Hf1 V1 (space group R-3m)
functional: DFT (PBE)
formation energy from the elements: 0.38 eV atom⁻¹

Sb1 Sn1 (space group P-6m2)
functional: DFT (LDA)
remark: doubtful: it includes the strain energy of another functional's geometry
formation energy from the elements: 0.12 eV atom⁻¹

Ge9Si2C5 (space group Pm)
functional: r2SCAN+rVV10
remark: doubtful: it relaxed to a cell whose proportions differ from the given one's by over 8%
formation energy from the elements: 0.66 eV atom⁻¹

Cd3 S2 Se1 (space group P3m1)
functional: PBE+D3(BJ)
formation energy from the elements: -0.64 eV atom⁻¹

As2 Eu1 Rh2 (space group I4/mmm)
functional: DFT (PBE)
formation energy from the elements: -0.82 eV atom⁻¹

Co5Ni3Ge4 (space group Pmm2)
functional: DFT (PBEsol)
formation energy from the elements: -0.23 eV atom⁻¹

Sc4In2SbAs (space group P4/mmm)
functional: DFT (PBE)
remark: doubtful: it includes the strain energy of another functional's geometry
formation energy from the elements: -0.56 eV atom⁻¹

Cl4 Pb1 Sr1 (space group R-3m)
functional: PET-MAD-S 1.6 (machine-learned potential)
formation energy from the elements: -2.14 eV atom⁻¹

cubic VC
functional: DFT (PBEsol)
formation energy from the elements: -0.51 eV atom⁻¹
experiment: formation enthalpy = -24.1 kcal/mol, or -0.523 eV/atom (cubic face-centered)

Au1 Cl3 Cu2 (space group P3m1)
functional: PET-OMAD-S (machine-learned potential)
formation energy from the elements: -0.21 eV atom⁻¹

Ga3 O6 Sc1 (space group R3)
functional: revPBE
formation energy from the elements: -2.07 eV atom⁻¹

B4N3Sb (space group Pmm2)
functional: PBE+D4
remark: doubtful: it includes the strain energy of another functional's geometry
formation energy from the elements: 0.15 eV atom⁻¹

Co3 Ge2 Si1 Ti3 (space group P-62m)
functional: DFT (PBEsol)
formation energy from the elements: -0.74 eV atom⁻¹

Ag2 Cu7 Pd3 (space group P-4m2)
functional: PET-OMat-S (machine-learned potential)
formation energy from the elements: -0.06 eV atom⁻¹

CuPt-ordered Ga2PAs (space group R3m)
functional: DFT (PBEsol)
formation energy from the elements: -0.34 eV atom⁻¹

Ag1 Co1 (space group Cmmm)
functional: DFT (LDA)
remark: doubtful: it includes the strain energy of another functional's geometry
formation energy from the elements: 0.53 eV atom⁻¹